Simulation summary

Task: estimate the r²SCAN result for zinc vanadium aluminum oxide (ZnVAlO4) [Imma, No. 74] (no spin).
Answer: density of states within about 0.4 eV of the Fermi level 0.597 states/eV per atom and energy relative to the ferromagnetic start 1012 meV per V atom

Task: estimate the r²SCAN result for intermetallic CrZn6Ga6 [C2/m, No. 12].
Answer: density of states within about 0.4 eV of the Fermi level 0.340 states/eV per atom, spin polarisation near the Fermi level -9.45 % and largest spin moment on one atom 3.278 μB

Q: What does GGA-PBEsol give for Mn2IrRh2PtAl2 [I-4, No. 82]?
A: The density of states within about 0.4 eV of the Fermi level is 0.389 states/eV per atom, the spin polarisation near the Fermi level is 44.43 %, the largest spin moment on one atom is 3.603 μB and the energy relative to the P-4m2 order with 100% unlike pairs is 11.40 meV/atom.

Q: What does GGA-PBEsol give for Fe4Zr5Si3 [C2]?
A: The density of states within about 0.4 eV of the Fermi level is 0.795 states/eV per atom.

Q: What does DFT-LDA give for C12H12Br4CuN2 [P-1, No. 2] (+1.6% biaxial strain in the (100) plane, other dimensions held) (remark: doubtful: a missing or small moment may come from starting with too little spin, or none)?
A: The density of states within about 0.4 eV of the Fermi level is 0.104 states/eV per atom.

Q: What does HSE12 give for niobium hafnium platinum sulfide (NbHfPt2S8) [C2/m, No. 12]?
A: The density of states within about 0.4 eV of the Fermi level is 0.164 states/eV per atom.

Q: What does HSE12s give for scandium thallium carbide (ScTl3C3) [P6_3/mmc, No. 194]?
A: The density of states within about 0.4 eV of the Fermi level is 0.047 states/eV per atom.

Task: estimate the r²SCAN result for Mg2Cu2BiSb [P-4m2].
Answer: density of states within about 0.4 eV of the Fermi level 0.126 states/eV per atom, shear modulus (Hill average) 37.75 GPa, Young's modulus (Hill average) 95.78 GPa, elastic constant C11 123.9 GPa, elastic constant C12 33.24 GPa and elastic constant C13 50.07 GPa

Q: What does r²SCAN give for intermetallic Sc2Cu11AuIn2 [I4/mmm, No. 139]?
A: The density of states within about 0.4 eV of the Fermi level is 0.384 states/eV per atom.

Task: estimate the r²SCAN result for Ta2TiWCo8 [P-4m2] (at 4 GPa).
Answer: density of states within about 0.4 eV of the Fermi level 1.056 states/eV per atom, spin polarisation near the Fermi level -12.77 % and largest spin moment on one atom 1.508 μB

Task: estimate the GGA-PBEsol result for copper tungsten oxide (Cu2WO5) [C2/m, No. 12].
Answer: density of states within about 0.4 eV of the Fermi level 0.430 states/eV per atom and largest spin moment on one atom 0.000 μB

Q: What does GGA-PBEsol give for titanium nickel silicide (Ti2Ni12Si7) [P-3, No. 147]?
A: The density of states within about 0.4 eV of the Fermi level is 0.575 states/eV per atom.

Task: estimate the rev-vdW-DF2 result for tungsten titanium molybdenum telluride (WTiMo2Te8) [Imm2, No. 44] (+1.2% uniaxial strain along [010]).
Answer: density of states within about 0.4 eV of the Fermi level 0.483 states/eV per atom, energy relative to the unstrained cell 0.326 meV/atom and uniaxial stress, positive in tension 0.394 GPa

Task: estimate the r²SCAN result for PdNi5Te6Se2 [R3m, No. 160] (+2% biaxial strain in the (0001) plane, other dimensions held).
Answer: density of states within about 0.4 eV of the Fermi level 0.614 states/eV per atom, energy relative to the unstrained cell 8.889 meV/atom and mean in-plane stress, positive in tension 3.372 GPa

Task: estimate the GGA-PBEsol result for thallium yttrium bismuth sulfide (Tl2YBiS4) [P-1, No. 2].
Answer: density of states within about 0.4 eV of the Fermi level 0.297 states/eV per atom and energy relative to the P2/m order with 46% unlike pairs 158.9 meV/atom

Task: estimate the GGA-PBEsol result for niobium tungsten chromium nitride (NbW4CrN6) [P-6m2, No. 187] (no spin).
Answer: density of states within about 0.4 eV of the Fermi level 0.579 states/eV per atom